Calculated properties

Ir3Ca5S9O3 in #189 was studied in DFT-r2SCAN, where its total magnetic moment per atom equals 0.10 μ_B/atom. ZnTi2N MAX phase was studied in LDA (VWN), where its DOS within ~0.4 eV of EF equals 0.568 states/eV per atom. A (101)-oriented surface of iron indium selenide (FeIn2Se4) in #121 (5.1 Å film) was studied in DFT-r2SCAN, where its total magnetic moment per atom equals 0.57 μ_B/atom. Within DFT (LDA), a substitutional Sb impurity at the Sn site in BiSnCu in #216 (1 in 8) (remark: doubtful: it includes the strain energy of another functional's geometry) is found to have a substitution energy of 0.23 eV. Within DFT-PBEsol, Heusler InPd2Mn (110) (6.7 Å film) (remark: doubtful) is found to have a spin polarization P close to the Fermi level of -26.44 %. A neutral N-on-As antisite in Ga3AlN3As in Cm (32-atom cell) was studied in DFT-HSE06, where its DOS within ~0.4 eV of EF equals 0.030 states/eV per atom. Within TM, rock-salt chromium nitride (001) (18.2 Å film) (remark: not the ground state) is found to have a calculated energy gap of 0.00 eV. Within HSE03, a neutral Nb-on-Ag antisite defect in AlAgMo3Nb3 in #146 (32-atom cell) is found to have a DOS within ~0.4 eV of EF of 0.842 states/eV per atom.